Calculations on La15Mg4In [P4/mmm] with r2SCAN yield a La 5d partial density of states at the Fermi level per eV per La atom of 1.32, a La 4f partial density of states at the Fermi level per eV per La atom of 0.11, an In 5s partial density of states at the Fermi level per eV per In atom of 0.034 and an In 5p partial density of states at the Fermi level per eV per In atom of 0.55.
Calculations on ZrZnGe [P4/nmm] with r2SCAN yield a Zr 4d partial density of states at the Fermi level per eV per Zr atom of 0.69, a Zn 3d partial density of states at the Fermi level per eV per Zn atom of 0.012, a Ge 4s partial density of states at the Fermi level per eV per Ge atom of 0.028 and a Ge 4p partial density of states at the Fermi level per eV per Ge atom of 0.097.
With r2SCAN, we obtain for Fe2Pt8Au [C2/m] a Fe 3d partial density of states at the Fermi level per eV per Fe atom of 0.59, a Pt 5d partial density of states at the Fermi level per eV per Pt atom of 0.63 and an Au 5d partial density of states at the Fermi level per eV per Au atom of 0.23.
Calculations on Sc8CoGa3 [P63mc] with r2SCAN yield a Sc 3d partial density of states at the Fermi level per eV per Sc atom of 0.15, a Co 3d partial density of states at the Fermi level per eV per Co atom of 0.063, a Ga 4s partial density of states at the Fermi level per eV per Ga atom of 0.003 and a Ga 4p partial density of states at the Fermi level per eV per Ga atom of 0.043.
Calculations on BaSr2Pd2 [P4/mbm] with r2SCAN yield a Ba 5d partial density of states at the Fermi level per eV per Ba atom of 0.41, a Sr 4d partial density of states at the Fermi level per eV per Sr atom of 0.19 and a Pd 4d partial density of states at the Fermi level per eV per Pd atom of 0.054.
Calculations on TbIr2Ge2 [P4/nmm] with r2SCAN yield a Tb 5d partial density of states at the Fermi level per eV per Tb atom of 0.62, an Ir 5d partial density of states at the Fermi level per eV per Ir atom of 0.40, a Ge 4s partial density of states at the Fermi level per eV per Ge atom of 0.034 and a Ge 4p partial density of states at the Fermi level per eV per Ge atom of 0.31.
With r2SCAN, we obtain for PrRh2Sn4 [Pnma] a Pr 5d partial density of states at the Fermi level per eV per Pr atom of 0.42, a Rh 4d partial density of states at the Fermi level per eV per Rh atom of 0.32, a Sn 5s partial density of states at the Fermi level per eV per Sn atom of 0.054 and a Sn 5p partial density of states at the Fermi level per eV per Sn atom of 0.18.
Calculations on Sc2MnCo3 [P63/mmc] with r2SCAN yield a Sc 3d partial density of states at the Fermi level per eV per Sc atom of 0.37, a Mn 3d partial density of states at the Fermi level per eV per Mn atom of 0.51 and a Co 3d partial density of states at the Fermi level per eV per Co atom of 0.69.
Calculations on Sc3Pd4In4 [Immm] with r2SCAN yield a Sc 3d partial density of states at the Fermi level per eV per Sc atom of 0.67, a Pd 4d partial density of states at the Fermi level per eV per Pd atom of 0.13, an In 5s partial density of states at the Fermi level per eV per In atom of 0.044 and an In 5p partial density of states at the Fermi level per eV per In atom of 0.34.
Calculations on V6MoFe5 [Immm] with r2SCAN yield a V 3d partial density of states at the Fermi level per eV per V atom of 0.90, a Mo 4d partial density of states at the Fermi level per eV per Mo atom of 0.26 and a Fe 3d partial density of states at the Fermi level per eV per Fe atom of 0.43.
With r2SCAN, we obtain for Ni6Zn5Ge [Cmmm] a Ni 3d partial density of states at the Fermi level per eV per Ni atom of 0.66, a Zn 3d partial density of states at the Fermi level per eV per Zn atom of 0.011, a Ge 4s partial density of states at the Fermi level per eV per Ge atom of 0.056 and a Ge 4p partial density of states at the Fermi level per eV per Ge atom of 0.44.
Calculations on Rh4CuGa5 [P4/mmm] with r2SCAN yield a Rh 4d partial density of states at the Fermi level per eV per Rh atom of 0.36, a Cu 3d partial density of states at the Fermi level per eV per Cu atom of 0.072, a Ga 4s partial density of states at the Fermi level per eV per Ga atom of 0.054 and a Ga 4p partial density of states at the Fermi level per eV per Ga atom of 0.13.